Within r2SCAN, interstitial N at the Frank partial of interstitial type in Si (space group Fd-3m) (Burgers vector 1/3⟨111⟩, line along ⟨110⟩, fault plane (111), core structure: 5/7 ring, with every atom fourfold, one defect per 15.4 Å of line) (remark: this method missed its lab check) is found to have a segregation energy to the dislocation with E_F at VBM + 0.16 eV, sign chosen so that positive means attraction of 2.34 eV and a segregation energy to the dislocation with E_F at VBM + 0.42 eV, sign chosen so that positive means attraction of 2.34 eV.